Computed values

At the r²SCAN+D3(BJ)-ATM level, the (010) surface of ScCu3In2O6 (C2/m) (14.8 Å film) shows a VBM depth below vacuum of 4.27 eV.
At the SevenNet-l3i5 (machine-learned potential) level, trigonal N2NbTi (P3m1) shows a cell volume per atom of 12.9 Å^3/atom.